Calculated properties

SG4 gives a (100) film of YZnSn2 (about 9 Å thick, with In for the outermost Sn) a DOS near EF (about ±0.2 eV) of 0.555 states/eV per atom. r²SCAN+SOC predicts that the (100) surface of Se2 Zr3 [I4/mmm, no. 139] (5.5 Å film) (remark: doubtful) has a DOS near EF (about ±0.2 eV) of 0.716 states/eV per atom.